GaSBr (Pmn21), sheet, 2 layers / SCAN / ionization energy 6.91 eV
HfMg2O4 (C2/m, no. 12), (010) face, 8.2 Å thin film / r²SCAN / ionization energy 4.55 eV
α-cristobalite SiO2 (P41212), (101) surface, 4.1 Å film / WC / ionization energy 8.22 eV; vs experimental value: SiO2 (amorphous): ionisation energy 9.4 eV
PbSe2 (I4/mcm, no. 140), (100) face, 6.4 Å thin film / r2SCAN+rVV10 / ionization energy 5.04 eV
Rb2CdF2Cl2, (100) film, about 9 Å thick (on the ordered crystal's own axes), with Hg for the outermost Cd / GGA-PBEsol / ionization energy 5.47 eV
AlGa3N6Sc2 (Cmmm, no. 65), (010) face, 19.2 Å thin film / GGA-PBEsol / ionization energy 3.81 eV
KZn4P3 (R-3m), (11-20) surface, 8.0 Å film / LDA / ionization energy 4.38 eV
MoS4Te4W3 (Cm, no. 8), 2D sheet, 2L / SOGGA / ionization energy 4.98 eV
Br6Rb2Zr (Fm-3m, no. 225), (111) face, 12.3 Å thin film / HSE / ionization energy 7.16 eV
MgCd2Hg2S5 (I-4m2), (100) surface, 6.2 Å film / HSE / ionization energy 6.16 eV
Al4AsInP4 (R3m, no. 160), (11-20) face, 4.0 Å thin film / HSE / ionization energy 6.36 eV
β-BiFeO3, (100) face, 11.1 Å thin film / r²SCAN (remark: not the ground state) / ionization energy 5.33 eV